DFT results

reaction SiH3N(CH3)2* → SiH2N(CH3)2* + H* on Si-terminated PtSi(011) (axes b < a < c) precovered with 3.8 CH2CHCH2 per nm², 1.58 nm² cell by harmonic transition-state theory on RPBE//rev-vdW-DF2 (remark: may be too fast, as any rise to the separated fragments isn't counted; the reactant is unbound in this method, so this means little) -> log10 of the rate constant of the forward reaction in s⁻¹ at 200 °C -4.7, log10 of the rate constant of the forward reaction in s⁻¹ at 300 °C -2.2, log10 of the rate constant of the forward reaction in s⁻¹ at 400 °C -0.4
Hf2=O• dangling bond near the a-HfO2/1L WSe2 interface, 1.2 Å into the amorphous HfO2 from interface 2, total charge 0, reaction: O-H + H′2 → O-H′ + HH′ by HSE06+D3(BJ) (remark: one path at one site in one model; an end point may not be fully relaxed; not checked against measurements) -> FS energy vs. lone neutral passivated center and H2(g) 0.15 eV